Simulation summary

r2SCAN shifted to the HSE06 gap gives Bi$_{13}$O$_{20}$ (space group I23, No. 197) an α$_{direct}$ at λ = 589 nm of 0.00 per μm and a theoretical maximum power conversion efficiency of a 0.5 μm thick solar cell from direct absorption of 7.0 %. r2SCAN+rVV10 shifted to the HSE06 gap predicts that ZnTa4Te4Se4 (space group F-43m) has an α$_{direct}$ at λ = 589 nm of 2.6 per μm and a theoretical maximum power conversion efficiency of a 0.5 μm thick solar cell from direct absorption of 20.9 %. r2SCAN+rVV10 shifted to the HSE06 gap predicts that Ca4As2Se (space group Fd-3m) has an α$_{direct}$ at λ = 589 nm of 0.097 per μm and a theoretical maximum power conversion efficiency of a 0.5 μm thick solar cell from direct absorption of 7.0 %. r2SCAN shifted to the HSE06 gap predicts that Na2SiH6 (space group Fm-3m) has an α$_{direct}$ at λ = 589 nm of 0.00 per μm and a theoretical maximum power conversion efficiency of a 0.5 μm thick solar cell from direct absorption of 0.5 %.